Computed values

| compound | system | functional | remark | result |
|---|---|---|---|---|
| otherwise hydrogen-saturated 2×1 silicon (001) surface | band of the symmetric Si-Cl stretch of Cl bonded to Si (mixed with the symmetric Ge-Si stretch of Si bonded to two Cl and two Ge; one mode per cell) at the reacting site after the step SiCl2(g) → SiCl2* (at the two atoms of one dimer (bare Ge and bare Ge)), supercell cross-section 2.4 nm² | GGA-PBEsol | the product may have lower forms | mean length of the stretching bonds 2.058 Å |
| alpha-cristobalite SiO2 (101) surface carrying 4.9 × 10¹⁴ single silanols/cm² | band of the symmetric C-H stretch of CH3 bonded to O (3 modes per cell) at the reacting site after the step O-H* + Hf(OMe)4 → O-Hf(OMe)3* + MeOH, supercell cross-section 1.6 nm² | rev-vdW-DF2 | the product may have lower forms | mean length of the stretching bonds 1.104 Å |
| β-Si3N4(0001) covered with NH2 (6.0 nm⁻²) and NH (6.0 nm⁻²) | band of the symmetric N-H stretch of NH2 bonded to Mo (one mode per cell) at the reacting site after the step N-MoF5* + NH3 → N-MoF4(NH2)* + HF (earlier: MoF6 binds at N-H and loses F as HF; one surface proton had also moved), supercell cross-section 1.5 nm² | r2SCAN+rVV10 | the product may have lower forms | mean length of the stretching bonds 1.012 Å; Cartesian force constant between the bond's two atoms (along the bond) 42.3 eV/Å² |